DFT results

Formula & Symmetry & System & Theory & Result \\
\hline
Ba6FeCoC8 & P-1 & - & DFT-HSE06 & net moment 0.14 μB/atom \\
PtRhCo8 & P4/m & under biaxial strain of +2% in the (001) plane & PBEsol+DMFT & largest lasting moment of a d shell in the paramagnet 1.006 μB; largest instantaneous moment of a d shell 1.708 μB; mass enhancement of the quasiparticles 2.673 \\